DFT results

| compound | space group | case | method | result |
|---|---|---|---|---|
| orthorhombic Nb5Ir7 | Pmm2, no. 25 | - | r²SCAN | longest distance from Ir to its first shell of neighbours 2.922 Å |
| orthorhombic ZrMnIr | Imma, no. 74 | (001) plane strained biaxially by -0.75% | GGA-PBEsol | longest distance from Ir to its first shell of neighbours 3.033 Å; strain normal to the (001) plane 0.666 % |
| monoclinic NiIr2Se4 | C2/m, no. 12 | -0.8% uniaxial deformation along [001] | r²SCAN | longest distance from Ir to its first shell of neighbours 2.786 Å |
| orthorhombic TiTaIrNi5 | Pmm2, no. 25 | (010) plane strained biaxially by -1.5% | r²SCAN | longest distance from Ir to its first shell of neighbours 2.646 Å; strain normal to the (010) plane 1.429 % |
| orthorhombic IrGa2O6 | Pnnm, no. 58 | +2% uniaxial deformation along [100] | r²SCAN | longest distance from Ir to its first shell of neighbours 1.953 Å; mean transverse strain -0.417 % |